Simulation summary

At the DFT-r2SCAN level, the (110) surface of Pt2Ni3Al5 (space group P4/mmm) (4.2 Å film) shows an electron work function of 4.9 eV.

At the TASK level, a (10-10)-oriented slab of AlZrMg (slab thickness of about 14 Å, surface indexed in the ordered cell) shows an electron work function of 3.6 eV.

At the rev-vdW-DF2 level, the (100) surface of TiV2N (space group P4/nmm) (9.0 Å film) shows an electron work function of 3.8 eV.

At the HSEsol level, the (110) Ti3GeC surface (space group No. 63) (film 12.1 angstroms in thickness) shows an electron work function of 3.5 eV.

At the SOGGA level, the (010) NiLu surface (space group No. 62) (film 4.0 angstroms in thickness) shows an electron work function of 3.4 eV.

At the DFT-r2SCAN level, the (100) surface of LaPtGa2Al (space group Imm2) (17.0 Å film) shows an electron work function of 4.1 eV.

At the DFT-HSE06 level, the (100) GaPtCoTi surface (space group No. 119) (film 3.9 angstroms in thickness) shows an electron work function of 4.3 eV.

According to DFT-HSE06, the (110) ZrTiCrN3 surface (space group No. 107) (film 4.3 angstroms in thickness) has an electron work function of 2.7 eV.